Calculated properties

CNNbTi (110) surface (C2/m, monoclinic), t_film = 7.8 Å by vdW-DF3-opt1 (remark: doubtful: it includes the strain energy of another functional's geometry) => surface energy 2.60 J/m²
strontium cobalt copper phosphide Sr2CoCuP2 (P-6m2, hexagonal), (11-20) facet, t_film = 5.9 Å by HSE12s (remark: doubtful: it includes the strain energy of another functional's geometry) => surface energy 0.61 J/m²